First-principles data

Formula	Space group	Theory	Remark	Result
orthorhombic InCd2PN4	Pmn21, no. 31	HSE06 hybrid DFT	-	E_form -0.08 eV per atom
CdRh2Sn	Fm-3m	GGA-PBEsol	without LO-TO splitting	highest Γ-point phonon frequency 184 1/cm